Computed values

HSE06 gives PbGeF₆ [R3̄m, rhombohedral] a theoretical E_g of 7.15 eV.
HSE06 predicts that CsTaO(OH)₄ [Imm2, orthorhombic] has a theoretical E_g of 5.59 eV.
r2SCAN+D4 gives Cu₂Ga₃Se₄Br₃ [Pm, monoclinic] a theoretical E_g of 1.01 eV.
GW (G0W0 from r2SCAN) gives ordered Mg₀.₂₅Cd₀.₇₅Se [P4̄3m, cubic] (start: r²SCAN) a theoretical E_g of 2.31 eV.